Formula; Theory; Remark; Distance to the nearest S atom (at the easiest hop's saddle) [Å]; Height above the clean surface's outermost atom (at the easiest hop's saddle) [Å]; Bader charge (at the easiest hop's saddle) [e]; Magnitude of its Hirshfeld spin moment (at the easiest hop's saddle) [μB]
Fe/1T-HfS2 monolayer (single adatom); r²SCAN+rVV10; may depend on the cell and k-mesh; 2.18; 0.94; 0.74; 2.98
one Mo atom coadsorbed with 0.25 monolayer of S on Pt(111); r²SCAN+rVV10; "it has partly or wholly broken a bond of the surface; the program warned about an electronic state; the added element's arrangement is assumed"; 2.13; 0.19; 1.30; 0.00